Computed values

According to DD-r2SCAN + one-dimensional multiphonon theory with HSE06 coupling, substitutional silver on the gallium site in GaInO4Zn (space group P2/m, no. 10) (cation-ordered structure, total magnetic moment 0 μB for q = 0 and 1 μB for q = -1) (remark: other routes probably dominate; such values missed their lab check badly, and real capture can be far faster) has a direct NMP hole capture cross section, 300 K, charge state -1 of 1.4e-19 cm².